WCl6* + Si* → WCl5* + SiCl* at the Si-terminated (112) facet of tetragonal WSi2 with 14.5 Si per nm² already preadsorbed, simulation cell of 1.24 nm² in the surface plane
functional: harmonic transition-state theory on optB88-vdW//rev-vdW-DF2
remark: the same calculation in rev-vdW-DF2 missed its lab check on clean surfaces' barriers; the surface itself rearranges; the layer rearranges into a lower form than its reference; the search may have missed a lower arrangement of the layer
log10 of the backward rate constant in s⁻¹ (300 °C, per site at unit coverages): -8.4

reaction cyclo[CH(O)CHCHCHCH]* → (Cp)* + O* on Rh(111) precovered with 9.9 O per nm², simulation cell of 1.01 nm² in the surface plane
functional: harmonic transition-state theory on RPBE//rev-vdW-DF2
remark: the layer rearranges into a higher form than its reference, and a lower one may exist; the search may have missed a lower arrangement of the layer
log10 of the backward rate constant in s⁻¹ (300 °C, per site at unit coverages): 0.8

decomposition of SiH3CH3* to CH3* + SiH3* on amidinate-covered Ni/Si-terminated NiSi(111) at 1.3 iPr-amd/nm², 1.54 nm² cell, iPr-amd: N,N'-diisopropylacetamidinate
functional: harmonic transition-state theory on rev-vdW-DF2
remark: this method missed its lab check on clean surfaces' barriers; only an estimate, as no saddle converged
log10 of the backward rate constant in s⁻¹ (300 °C, per site at unit coverages): -6.6
log10 of the reaction probability per collision from the gas (300 °C, if the layer doesn't block it): -11.5

reaction Ru(cod)(CO)3* → Ru(cyclo[CCH2CH2CHCHCH2CH2CH])(CO)3* + H* on Ru(0001), cod: 1,5-cyclooctadiene
functional: harmonic transition-state theory on optB88-vdW//rev-vdW-DF2
remark: the same calculation in rev-vdW-DF2 missed its lab check on barriers; a ligand is bound by another atom than usual; an adsorbate's ring lies on the surface, and has nearly left its metal
log10 of the backward rate constant in s⁻¹ (300 °C, per site at unit coverages): 5.0

splitting of surface-bound NH3 into surface-bound NH2 and H on the molybdenum (321) surface already carrying 2.4 cyclopentadienyl ligands per square nanometer, simulation cell of 1.67 nm² in the surface plane
functional: harmonic transition-state theory on r2SCAN+rVV10//rev-vdW-DF2
remark: the same calculation in rev-vdW-DF2 missed its lab check on clean surfaces' barriers; the layer rearranges into a lower form than its reference; the layer has a lower arrangement that the search missed
log10 of the backward rate constant in s⁻¹ (300 °C, per site at unit coverages): -6.3

the reaction Al(C2H5)(EtCp)* → Al(C2H5)* + (EtCp)* on Al-terminated NiAl(100)
functional: harmonic transition-state theory on optB88-vdW//rev-vdW-DF2
remark: the same calculation in rev-vdW-DF2 missed its lab check on barriers; no saddle, as the path falls straight to the products
log10 of the backward rate constant in s⁻¹ (300 °C, per site at unit coverages): 0.6

HCHO* → CH2* + O* on Ir(111) precovered with 7.8 Cl/nm², simulation cell of 1.03 nm² in the surface plane
functional: harmonic transition-state theory on rev-vdW-DF2
remark: this method missed its lab check on clean surfaces' barriers; the layer rearranges into a higher form than its reference, and a lower one may exist; the barrier may be too high, as the path starts above the reactants' lowest state; the search may have missed a lower arrangement of the layer; a lower path, on which other bonds change too, may exist
log10 of the backward rate constant in s⁻¹ (300 °C, per site at unit coverages): 1.5

the reaction Si2H6* → SiH3SiH2* + H* on Ru/Si-terminated CsCl-type RuSi(110) precovered with 7.2 Cl per nm², 0.97 nm² cell
functional: harmonic transition-state theory on RPBE//rev-vdW-DF2
remark: the surface itself rearranges; an adsorbate has partly split; the layer rearranges into a higher form than its reference, and a lower one may exist
log10 of the backward rate constant in s⁻¹ (300 °C, per site at unit coverages): 9.7

elementary step SiH2Br2* → SiHBr2* + H* on Si-terminated MoSi2(10-11) (hexagonal phase)
functional: harmonic transition-state theory on r2SCAN+rVV10//rev-vdW-DF2
remark: the same calculation in rev-vdW-DF2 missed its lab check on barriers; the surface itself rearranges; a bond is so stretched that an adsorbate may be little more than its pieces; the saddle is mainly another motion than the bond's breaking; further bonds break past the saddle
log10 of the backward rate constant in s⁻¹ (300 °C, per site at unit coverages): -0.6

the reaction SiH2Cl2* → SiH2Cl* + Cl* on Si-terminated C54-TiSi2(111) precovered with 5.9 I per nm², 1.36 nm² cell
functional: harmonic transition-state theory on rev-vdW-DF2
remark: this method missed its lab check on clean surfaces' barriers; the surface itself rearranges; the layer has a lower arrangement that the search missed; counts from the reactant's rearranged layer; the saddle is mainly another motion than the bond's breaking
log10 of the backward rate constant in s⁻¹ (300 °C, per site at unit coverages): 1.9

decomposition of surface-bound SiCl4 to surface-bound SiCl3 and Cl on Si-terminated PtSi(011) (b < a < c) bearing an Pt precoverage of 10.1 per nm², simulation cell of 1.58 nm² in the surface plane
functional: harmonic transition-state theory on r2SCAN+rVV10//rev-vdW-DF2
remark: the same calculation in rev-vdW-DF2 missed its lab check on clean surfaces' barriers; the surface itself rearranges; an adsorbed state may be short-lived
log10 of the backward rate constant in s⁻¹ (300 °C, per site at unit coverages): -8.1

the reaction Si2H6* → SiH3SiH2* + H* on Si-terminated NbSi2(10-12) precovered with 7.8 CH3 per nm², 1.53 nm² cell
functional: harmonic transition-state theory on r2SCAN+rVV10//rev-vdW-DF2
remark: the same calculation in rev-vdW-DF2 missed its lab check on clean surfaces' barriers; the surface itself rearranges; the layer rearranges into a higher form than its reference, and a lower one may exist; may include a further rebuilding of the surface; only an estimate, as no saddle converged
log10 of the backward rate constant in s⁻¹ (300 °C, per site at unit coverages): 5.6

the reaction AlH(CH3)2* → Al(CH3)2* + H* on Al/Co-terminated CoAl(110) precovered with 14.3 Al per nm², 0.91 nm² cell
functional: harmonic transition-state theory on RPBE//rev-vdW-DF2
remark: an adsorbed state may be short-lived
log10 of the backward rate constant in s⁻¹ (300 °C, per site at unit coverages): 11.7